Calculated properties

crystal	symmetry	case	theory	remark	result
Ta6Mo5Co	Immm	(001) surface, 13.5 Å film	HISS	-	calculated bandgap energy 0.00 eV
Co2Si	Pnma	Au substituting for Si, 1 in 8	HSE06	doubtful: the cells may be in different spin or electronic states, so their differences needn't come from the stated change	D(E) averaged from about 0.4 eV below to about 0.4 eV above EF 0.212 states/eV per atom; spin polarisation of the electronic states near the Fermi level 7.86 %; net spin magnetic moment per cell 21.58 μ_B; largest atomic spin magnetic moment 2.002 μ_B
Y5Ir2	C2/c	(001) surface, 3.5 Å film	LDA	-	D(E) averaged from about 0.2 eV below to about 0.2 eV above EF 1.095 states/eV per atom
HfTiSb	P4/nmm	neutral missing titanium atom, 24-atom cell	HSE06	-	D(E) averaged from about 0.4 eV below to about 0.4 eV above EF 0.463 states/eV per atom
LaY5As6	C2/m	(010) slab, 6.2 Å film	HISS	doubtful: it includes the strain energy of another functional's geometry	surface formation energy 1.63 J m⁻²
Sc6Ag5AuAl6	P3	-	PET-OMAD-S (machine-learned potential)	doubtful	mixing energy relative to ScAuAl and ScAgAl in the P-62c structure -2.694 meV atom⁻¹
Ti4RuAlN2	P-6m2	iridium incorporated on the ruthenium sublattice, 1 in 4	HSE03	-	D(E) averaged from about 0.4 eV below to about 0.4 eV above EF 0.450 states/eV per atom
Lu2ZrTiO7	Imma	-	OFR2	-	electron effective mass 0.74 m₀
B2 TiRu	Pm-3m	Sn substituting for Ti, 1 in 16	HSE06	-	D(E) averaged from about 0.4 eV below to about 0.4 eV above EF 0.122 states/eV per atom
TiWCo3Al3	P-4m2	neutral missing titanium atom, 32-atom cell, from the pure elements	PBEsol	-	ΔEf 1.58 eV
L12 Pd3Sn	Pm-3m	molybdenum incorporated on the tin sublattice, 1 in 8	PBEsol	doubtful: the moment doesn't fit the electron count, so bands are partly filled on this k-mesh	net spin magnetic moment per cell 1.409 μ_B; largest atomic spin magnetic moment 0.597 μ_B
YNi2SiP	I4mm	(100) slab, 7.7 Å film	HSE06	-	D(E) averaged from about 0.2 eV below to about 0.2 eV above EF 0.346 states/eV per atom